rock-salt magnesium sulphide (space group No. 225); r²SCAN; ν_VRH 0.210; polycrystalline longitudinal sound velocity 7.708 km/s; v_t (polycrystal) 4.671 km/s; elastic Debye temperature θ_D 592.0 K
IrO2 (space group Pa-3); LDA; ν_VRH 0.301; polycrystalline longitudinal sound velocity 6.550 km/s; v_t (polycrystal) 3.495 km/s; elastic Debye temperature θ_D 551.4 K